First-principles data

crystal  case  theory  remark  free-surface segregation energy from a substitutional site in bulk Ru (negative if bound) (solute at its most stable site on either fracture surface) [eV]
Cr at the [11̄00](112̄4) STGB in hcp Ru (tilt axis [11̄00], boundary plane (112̄4))  area per solute atom of 0.65 nm²  r²SCAN  not checked against measurements; the host has moments that may be an artifact  -0.76